Simulation summary

ordered In0.75Ga0.25N [P63mc] by PBE+D2 => computed band gap 0.00 eV
Ti2TaWN4 (titanium tantalum tungsten nitride) [P3m1], under biaxial strain of -3% in the (0001) plane by GGA-PBE => computed band gap 0.00 eV
ordered Sn0.5Ge0.25Si0.25O2 [Cmmm] by PBE0@PBE => computed band gap 4.02 eV
Cs2O (cesium oxide) [R-3m], (0001)-plane biaxial strain: -3%, cell clamped out of plane by DFT-LDA (remark: doubtful: it relaxed to a cell whose proportions differ from the given one's by over 8%) => computed band gap 1.67 eV; vs measured: Cs2O (R-3m): band gap 2.0 eV (n-type)
tetragonal PbTiO3 [P4mm] by GW (G₀W₀@PBE) => computed band gap 3.49 eV
beta-quartz GeO2, under an applied pressure of 4 GPa by GGA-PBE => computed band gap 3.31 eV; vs measured: GeO2 (rutile, P42/mnm) at ambient pressure: band gap 4.68 eV
TiO2 (titanium oxide) [Fm-3m], using the HfO2 cell parameters by rSCAN => computed band gap 1.31 eV; vs measured: unstrained TiO2 (anatase, I41/amd): band gap 3.28 eV (commercial powder, 9 m2/g)
ordered Hf0.5Zr0.5O2 [Pc], (001)-plane biaxial strain: -2.4%, cell clamped out of plane by DFT-LDA => computed band gap 4.09 eV
ordered K0.5Li0.5TaO3 [R3] by SCAN => computed band gap 3.13 eV
Sr3Hf2SnO9 (strontium hafnium tin oxide) [P4/mmm] by HSE06@PBE => computed band gap 4.69 eV
FeSi-type OsSi [P213] by GGA-PBEsol => computed band gap 0.49 eV; vs measured: band gap 0.34 eV (cubic FeSi type, 300 K)
TaW2MoS8 (tantalum tungsten molybdenum sulfide) [Pmm2], uniaxially strained by -3% along [100] by r2SCAN+rVV10 => computed band gap 0.00 eV